Computed values

HSE03 run on Fe1 Sc1 Zr2(0 0 1) surface [Pnma, No. 62], film thickness 8.5 Å finished: DOS near E_F (about ±0.2 eV) = 1.026 states/eV per atom
DFT-HSE06 run on Ag1 Cu3 Pd2(1 0 1) surface [P4/mmm, No. 123], film thickness 8.5 Å finished: DOS near E_F (about ±0.2 eV) = 0.203 states/eV per atom
DFT-HSE06 run on Nb1 Sn2(0 0 1) surface [I4/mmm, No. 139], film thickness 18.5 Å finished: DOS near E_F (about ±0.2 eV) = 0.373 states/eV per atom
DFT-PBEsol run on Ga1 Ti2(0 0 1) surface [Cmcm, No. 63], film thickness 6.8 Å finished: DOS near E_F (about ±0.2 eV) = 1.466 states/eV per atom